Calculated properties

| compound | space group | theory | result |
|---|---|---|---|
| NiTi2 | #227 | r2SCAN | 3d-projected local density of states at the Fermi level per eV per titanium atom 1.18; 3d-projected local density of states at the Fermi level per eV per nickel atom 0.48 |
| CaTe3O8 | C2/c | r2SCAN | elastic constant C11 97.1 GPa; elastic constant C12 25.7 GPa; elastic constant C13 39.9 GPa; elastic constant C22 96.4 GPa; elastic constant C23 42.9 GPa; elastic constant C33 241 GPa |